Computed values

When rhombohedral W2S3Se [R3m] is calculated with r²SCAN+D3(BJ), the volume is 18.6 Å^3/atom. We ran PBEsol on cubic Zr-Ru-Co-Al compound ZrRuCoAl [F-43m] (fixed ZrRuCoGa cell) and found that its magnetization M is 0.00 μB/atom. When tetragonal Ti-Ru-Rh compound Ti3RuRh2 [P4/mmm] is calculated with LDA, the DOS within ~0.2 eV of E_F is 0.998 states/eV per atom. We ran PBEsol on tetragonal Fe-Co compound FeCo3 [P4/mmm] (fixed FeRu3 cell) and found that its DOS within ~0.4 eV of E_F is 1.745 states/eV per atom, its DOS spin polarization near E_F is -33.78 %, its largest single-site spin moment (m_max) is 2.767 μB, its magnetocrystalline anisotropy energy density (positive for an easy axis) is -1.021 MJ/m³ and its M_orb for the most magnetic atomic species is 0.088 μB. We ran BLYP on monoclinic CuAg5As2S8 [C2] (under an applied pressure of 1.5 GPa) and found that its computed band gap is 0.56 eV. When RuSn4 [P3121] is calculated with rev-vdW-DF2, the DOS within ~0.4 eV of E_F is 0.478 states/eV per atom. We ran MS-PBEl on cubic MgZr3C (magnesium zirconium carbide) [Pm-3m] and found that its DOS within ~0.2 eV of E_F is 0.510 states/eV per atom. We ran evGW0@r²SCAN on monoclinic HgAlInSe2Te2 [C2] and found that its computed direct gap E_g,dir is 1.924 eV.